formula, symmetry, system, functional, result
ordered CdTe₀.₂Se₀.₈, "P3m1, trigonal", -, "derived from AMSET without the carriers' screening of phonons (r2SCAN's bands fitted to HSE06's, with spin-orbit coupling), and from the phonons' Boltzmann equation (r2SCAN+rVV10)", peak figure of merit with holes at 600 K for the lattice scaled from 300 K 0.084
LiInSe2, Pna21, -, r2SCAN+rVV10, formation energy -1.0 eV/atom
BiCrO₄F, "C2/m, monoclinic", -, r2SCAN+U, formation energy -1.8 eV/atom
ZnAl₄As₄Se, "R3m, rhombohedral", wavelength: 589, "HSE06 with independent particles, at long wavelengths", long-wave refractive index by independent particles on HSE06's bands 2.71; long-wave birefringence by independent particles on HSE06's bands 0.012